First-principles data

Crystal; Space group; Case; Functional; Remark; Result
NiMn3Y2Ge4; C222; -; DFT-r2SCAN; doubtful: the cell isn't fully relaxed; magnetic moment 1.05 μ_B/atom
ordered AlAs0.2Sb0.8; R3m; +3% uniaxial deformation along [1-100], cell otherwise fixed; DFT-PBEsol; without LO-TO splitting; ω_max(Γ) 344 1/cm